Ru4Ga3Ge [Pmmm] by r²SCAN => interband ε2 (3 eV) 12, interband ε2 (5 eV) 6.1